Simulation summary

According to hybrid DFT (HSE06), Ca on Ga's site next to Zn on Ga's site in wurtzite GaN (P63mc) (charge -1, spin 1/2, about Cs symmetry, nucleus: N with 3 Ga at 1.91 to 1.92 Å and 1 Zn at 2.00 Å, 3.11 Å from the atom with the most spin, mean of 2 alike) has a ¹⁴N HFC principal value A_ii (lowest in magnitude) of 0.44 MHz, an intermediate-magnitude principal value of the ¹⁴N hyperfine tensor of 0.52 MHz, a largest-magnitude principal value of the ¹⁴N hyperfine tensor of 4.75 MHz and a core polarisation term of the ¹⁴N isotropic HFCC of -1.28 MHz.
At the hybrid DFT (HSE06) level, a N–Al defect pair (N_O–Al_Hf) in polar orthorhombic HfO2 (Pca21) (charge +3, spin 1/2, on the O site with 3 Hf at a mean 2.10 Å, about C1 symmetry, nucleus: N with 2 O at 1.32 to 1.35 Å and 1 Al at 1.95 Å, part of the defect and with the most spin) (remark: the electron may be partly the host's own) shows a ¹⁴N HFC principal value A_ii (lowest in magnitude) of 7.97 MHz, an intermediate-magnitude principal value of the ¹⁴N hyperfine tensor of 9.29 MHz, a largest-magnitude principal value of the ¹⁴N hyperfine tensor of 115 MHz and a core polarisation term of the ¹⁴N isotropic HFCC of -34.6 MHz.
At the RPBE on r2SCAN+rVV10 geometries level, a wurtzite-structured AlN(0001) thin film with ruthenium (0001) top and bottom electrodes shorted together (8 cation planes thick, hcp Ru strained to fit the film, abrupt single-domain model, with 2/3 N added for each outermost cation at its top interface, polarized away from the top interface) (remark: not checked against measurements; includes any change in the interface's reconstruction) shows an energy relative to the stoichiometric interface (N2 reference at 0 K, uncorrected) of 0.82 eV per N added.
According to rev-vdW-DF2, the decomposition of surface-bound (CH3)2NNH2 to surface-bound CH3N(CH2)NH2 and H on Ir(111) with 7.8 coadsorbed CO per nm² (supercell area of 1.03 nm²) (remark: the layer rearranges into a higher form than its reference, and a lower one may exist) has a carbon-hydrogen distance in the activated complex (bond being broken) of 1.50 Å, a modulus of the imaginary harmonic frequency of the transition structure on a rigid slab of 686 cm^-1, a net adsorbate charge at the transition state from Bader analysis of 0.37 e and a ZPE correction to E_a,fwd of -0.15 eV.
At the hybrid DFT (HSE06) level, an O–Cl defect pair (O_i–Cl_O) in baddeleyite (ZrO2) (charge -2, spin 1/2, on the O site with 3 Zr at a mean 2.09 Å, about C1 symmetry, nucleus: Cl with 4 Zr at 2.46 to 2.79 Å and 6 O at 2.52 to 2.81 Å, part of the defect, 2.48 Å from the atom with the most spin) (remark: the isotropic part lacks core polarization; in a test radical the isotropic part was over 25% off the all-electron value) shows a smallest-magnitude principal value of the ³⁵Cl hyperfine tensor of -3.24 MHz, a principal component of A(³⁵Cl) with the second-largest magnitude of -3.48 MHz and a ³⁵Cl principal hyperfine coupling constant of largest magnitude of -4.71 MHz.
According to rev-vdW-DF2, the band of the symmetric In-O stretch of OH bonded to In and Zr (mixed with the Zr-O stretch of OH bonded to In and Zr; antisymmetric Zn-O stretch of O bonded to two Zn and Zr; one mode per cell) at the reacting site after the step O-ZrCl3* + H2O → O-ZrCl2(OH)* + HCl (earlier: ZrCl4 binds at O-H and loses Cl as HCl) on amorphous InGaZnO4 slab bearing 6.9 OH per square nanometer of surface (1.2 nm² surface cell) (remark: one small patch, and a learned potential made the glass; other bonds also changed, which the equation doesn't show; the product may have lower forms) has a d_avg of the bonds involved in the stretching mode of 2.213 Å.
According to r2SCAN+rVV10//rev-vdW-DF2, Ti(N(CH3)2)2Cl2 adsorbed on Al-terminated γ-TiAl(110) precovered with 3.7 CH3CH(CH2)CH3 per nm² (supercell area of 1.37 nm²) (remark: the same calculation in rev-vdW-DF2 missed its lab check on clean surfaces; the surface itself rearranges; may include a further rebuilding of the surface; the slab's lower magnetic state isn't used) has a surface binding energy of the adsorbate, E_b (negative if bound) of -0.56 eV.
According to DFT (LDA), a bilayer of GaSe-type Ga2SeTe (Se-Ga-Ga-Te from the bottom) on SnSe2 in AbC CbbC stacking (stacking sequence read from the bottom up, capital letters denote anions, lattice-matched by strain) (remark: not checked against measurements; rough, as the gap is nearly or fully closed) has an energy relative to AbC AccA stacking of 76.96 meV per unit cell, an interlayer gap Δz between the interfacial atomic planes of 3.743 Å and a potential step (top vacuum minus bottom vacuum) of 552.5 mV.
According to hybrid DFT (HSE06), a C–Zn defect pair (C_i–Zn_Si) in Si-I (total magnetic moment 1 μB for q = +1 and 0 μB for q = 0) (remark: it has rearranged away from the named sites; the same atoms are lower as another defect) has a (+/0) thermodynamic transition level above the valence band edge of 0.34 eV and a (+/0) thermodynamic transition level below the conduction band edge of 0.80 eV.
According to r2SCAN on HSE06 geometries, a H–N defect pair (H_i–N_O) in cubic MgO (Fm-3m) (charge -1, spin 1/2, about Cs symmetry, nucleus: Mg with 1 H at 1.87 Å and 6 O at 2.07 to 2.19 Å, 1.87 Å from the atom with the most spin) (remark: this charge is never the stable one) has a C_Q(²⁵Mg) of -1.92 MHz and a ∫(ρ↑ − ρ↓) dV over the atom's Voronoi cell of -0.001 electrons.
According to harmonic transition-state theory on RPBE//rev-vdW-DF2, the reaction Ni(tmeda)Cl* + AlH(CH3)2Cl* → NiH(tmeda)Cl* + Al(CH3)2Cl* on Al-terminated NiAl(100) (tmeda: tetramethylethylenediamine) (remark: a bond is so stretched that an adsorbate may be little more than its pieces; the barrier may be far too high, as the path may not begin at the reactant's lowest pose; no saddle, as the path falls straight to the products) has a log10 of the forward rate constant in s⁻¹ at 200 °C, per site at unit coverages of 3.1, a log10 of the forward rate constant in s⁻¹ at 300 °C, per site at unit coverages of 4.6 and a log10 of the forward rate constant in s⁻¹ at 400 °C, per site at unit coverages of 5.7.
According to r2SCAN ΔSCF on HSE06 geometries, an added F atom (bonded to 1 Si at 1.63 Å and 1 Hf at 2.34 Å with an angle of 124°; 0.1 Å into the amorphous HfO2 from the interface) at an O vacancy with added 2 F (charge 0; 0.5 Å into the amorphous HfO2 from the interface) in a stack of a-HfO2/a-SiO2 stack (remark: atoms' shifts narrowly missed their lab check; one small model of the interface; includes a wider rearrangement of the stack) has a F 1s core level to amorphous HfO2 VBM energy separation (calibrated to one measured peak) of 685.69 eV.
According to harmonic transition-state theory on optB88-vdW//rev-vdW-DF2, the reaction Mo(CH2CHCH2)Cp(CO)2* → Mo(cyclo[CCHCHCHCH])(CH2CHCH2)(CO)2* + H* on Mo(110) precovered with 4.6 O per nm² (supercell area of 1.75 nm²) (remark: the same calculation in rev-vdW-DF2 missed its lab check on clean surfaces' barriers; the barrier may be too high, as the path starts above the reactants' lowest state; any barrier to entering the layer is left out; may be too fast, as any rise to the separated fragments isn't counted) has a log10 of the reactive uptake coefficient at 300 °C, excluding site blocking by the layer of 0.0.
According to r2SCAN-D4//ωB97X-D3(BJ), the gas-phase ion-pair formation e⁻ + Y(NH2)(OEt)2 → Y(NH2)(OEt)⁺ + OEt⁻ + e⁻ (remark: not checked against measurements) has an E_th (thermochemical, 0 K) of 8.42 eV.
According to RPBE//r2SCAN+rVV10, the reaction NH3(g) + CH3* → NH2* + CH4(g) (exchange with a surface group; the molecule's H atom bonds to the surface group's C atom, and the rest of the molecule stays on the surface) at a surface In atom on otherwise uncovered (10-10) surface of InN (H on an adjacent N, 1.61 nm² surface cell) (remark: not checked against measurements) has a reactant adsorption energy (negative if bound) of -0.89 eV, an energy of the separated products relative to the separated reactants of -0.57 eV and a ΔE_rxn from the separated reactants to the adsorbed products, prior to desorption of -0.16 eV.
According to DD-PBE0 on HSE06 geometries, a Na–Hf defect pair (Na_i–Hf_Si) in low quartz (SiO2) (charge 0, spin 1/2, about C1 symmetry, nucleus: Na with 6 O at 2.12 to 2.47 Å, part of the defect, 3.2 Å from the atom with the most spin) (remark: this charge is never the stable one; the isotropic part lacks core polarization) has an isotropic part of the sodium-23 hyperfine tensor of 12.6 MHz and an anisotropic ²³Na hyperfine constant b (A∥ = a + 2b) of 0.56 MHz.
At the DFT (r2SCAN) level, an O atom (bonded to 3 Ga; 2.94 Å from the defect) at interstitial H (charge -1; as a hydroxyl; nearest metals Ga at 2.4 Å, Ga at 2.5 Å, Ga at 2.6 Å, Ga at 3.1 Å and Ga at 3.2 Å) in amorphous Ga-Zn-O with Ga:Zn = 5:1 (remark: such values missed their lab check; a learned potential made the glass; metals trap two of the electrons; includes a lasting rearrangement of the glass) shows a C_Q(¹⁷O) of 4.77 MHz and a quadrupolar asymmetry of 0.37.
At the CCSD(T)//ωB97X-D3(BJ) level, the protolysis reaction HfCl4(g) + (CH3)3CNH2(g) → Hf((CH3)3CNH)Cl3(g) + HCl(g) (remark: the same calculation in ωB97M-V missed its lab check on transition metals' reaction enthalpies) shows a heat of reaction ΔH at 298 K of 56.3 kJ mol⁻¹.
At the r2SCAN+rVV10 level, the etch step (*Ge)GeBr3 + Br(g) → *Ge• + GeBr4(g) (Br• breaking the last Ge-Ge back bond; once the site has reacted with 2 HBr) on Ge(111) terminated with one H per outermost Ge atom (1.25 nm² supercell) (remark: this method missed its lab check on barriers; a barrierless path may exist; its electronic state is in doubt; semilocal DFT tends to lower or remove radicals' barriers) shows an E(TS) − E(adsorbed state) of 0.48 eV, a reverse activation barrier relative to the adsorbed products of 1.99 eV and an overall activation energy with desorption included, taken as the largest climb from any state to a later one of 0.48 eV.
At the r2SCAN+rVV10 level, (Ba, Ta) co-doped monoclinic HfO2 (P21/c) with 6.25% Ba and 12.5% Ta on the cation sites (cell and ions relaxed to zero stress, single Hf26Ta4Ba2O64 SQS cell) shows a mass per unit volume of 9.727 g cm⁻³ and an effective polar phonon frequency of 311 cm^-1.
At the ωB97M-V//ωB97X-D3(BJ) level, the gas-phase reaction of RhH(PF3)3 with H2 giving the oxidative-addition product RhH3(PF3)3 (remark: this method missed its lab check on transition metals' reaction enthalpies) shows a heat of reaction ΔH at 298 K of -48.5 kJ mol⁻¹, a reaction Gibbs energy Δ_rG at 100 °C and 1 bar of -0.3 kJ mol⁻¹, a reaction Gibbs energy Δ_rG at 200 °C and 1 bar of 12.9 kJ mol⁻¹, a reaction Gibbs energy Δ_rG at 300 °C and 1 bar of 26.2 kJ mol⁻¹ and a reaction Gibbs energy Δ_rG at 400 °C and 1 bar of 39.4 kJ mol⁻¹.
At the HSE06 (partly with r2SCAN force constants) + T-matrix and Boltzmann transport level, a Fe interstitial defect in alpha-Al2O3 (1 × 10^20 defects per cm^3, each with charge +1 and 3 unpaired electrons, no scattering by free carriers, mean over crystal directions) (remark: the same calculation in r2SCAN missed its lab check on dopants that give free carriers; the defect's scattering is probably a little low; leaves out scattering by the defect's spin or reorientation) shows a phonon heat conductivity at a temperature of 200 K of 42.9 W/m·K, a phonon heat conductivity at a temperature of 400 K of 20.2 W/m·K and a phonon heat conductivity at a temperature of 600 K of 13.9 W/m·K.
According to RPBE on r2SCAN geometries, Re migration by the vacancy mechanism in TiB2 (P6/mmm) (on Ti's site, paired with a vacancy of Ti) (remark: the same calculation in r2SCAN missed its lab check; may not be converged with the cell's size) has a diffusion activation energy at constant vacancy concentration of 5.97 eV.
At the HISS level, a germanium vacancy (V_Ge) near the interface of SiO2 with (001)-oriented Si0.5Ge0.5 biaxially strained to match silicon (3.3 Å into the Si0.5Ge0.5 from interface 2, site bonded to 2 Ge + 2 Si, E_F at the Si0.5Ge0.5 VBM, vs. Ge) (remark: one site in one model; a nearby site is lower; a lower state of another sort isn't counted; not converged with the cell's size; not checked against measurements) shows a formation energy for a defect charge of -1 of 4.48 eV.
According to HSE06 on r2SCAN+rVV10 geometries, monoclinic Hf0.25Zr0.75O2, space group P21/c, doped with barium (3.12% of cation sites) and containing 1.56% compensating oxygen vacancies (cell and ions relaxed to zero stress, single Zr24Hf7BaO63 SQS cell) (remark: not checked against measurements) has an energy relative to the polar orthorhombic Pca2_1 phase of -47.0 meV per formula unit.
According to DFT-PBEsol, the (10-11) twin boundary of WC-structure TaN doped with Cu on an interstitial site (A = 0.90 nm² per solute) (remark: not checked against measurements) has a solute-induced change in the work of separation per solute atom in the Rice-Wang model, lowest-energy site on either fracture surface (negative = embrittling) of -4.21 eV.
At the rev-vdW-DF2 level, the dissociation step SiI3OCH(CH3)2(a) → CH3CH(CH3)O(a) + SiI3(a) on the Si-terminated C49-TiSi2(021) slab (bulk cell with a < c < b) (remark: this method missed its lab check; only an estimate, as no saddle converged; further bonds break past the saddle) shows a forward barrier E_a,fwd, referenced to the adsorbed reactant of 0.15 eV and an apparent activation barrier, referenced to the gas-phase reactant of -0.66 eV.
According to hybrid DFT (HSE06), substitutional Mn on the Sr site in Aurivillius-phase SrBi2Ta2O9 (Cmc21) (μ_i = μ_i(pure element) for every species) (remark: a hybrid suits this metal reservoir poorly; not checked against measurements) has an E_form (E_F at midgap) of 3.13 eV, a thermodynamically stable charge state at E_F = E_VBM + E_g/2 of 0.00 e, a formation energy at the VBM for charge state +3 of 0.41 eV, a formation energy at the VBM for charge state +2 of 0.88 eV, a formation energy at the VBM for charge state +1 of 1.53 eV and a formation energy at the VBM for charge state 0 of 3.13 eV.
According to hybrid DFT (HSE06), a Zn atom (bonded to 3 O at 1.85 to 1.94 Å; 2.1 Å from the defect's centre; 1.5 Å into the amorphous In3GaZn2O8 from the interface) at an O vacancy (charge +2; 0.5 Å into the amorphous In3GaZn2O8 from the interface) in a stack of a-HfO2/a-In3GaZn2O8 stack (remark: one small model of the interface; includes a wider rearrangement of the stack) has a ground-state IAO charge of Zn of 1.49 e.
At the rev-vdW-DF2 level, a bilayer of BiTeCl (Te-Bi-Cl from the bottom) midway between AbC AcB and AbC BaC stacking (site letters run upward through the stack, cations lowercase and anions uppercase) (remark: not checked against measurements; sensitive to the choice of valence shells) shows a total energy relative to the AbC AcB stacking of 18.15 meV per unit cell and an interlayer gap Δz between the interfacial atomic planes of 3.151 Å.
At the r2SCAN on HSE06 geometries level, a vacancy–N defect pair (V_Y–N_O) in C-type Y2O3 (charge +1, spin 1/2, on the Y site with 6 O at a mean 2.28 Å, about C1 symmetry, nucleus: N with 2 O at 1.36 Å and 2 Y at 2.87 to 2.94 Å, part of the defect and with the most spin) shows a ¹⁴N NQCC of 4.97 MHz and a ∫(ρ↑ − ρ↓) dV over the atom's Voronoi cell of 0.633 electrons.
According to DFT (r2SCAN), H at an interstitial site in amorphous In-Ga-Sn oxide (In:Ga:Sn = 4:1:1 at. ratio) (mean for O sites in In2Sn1 coordination) (remark: a learned potential made the glass; not checked against measurements) has a ΔE relative to the O-site average, q = +1 of -0.24 eV.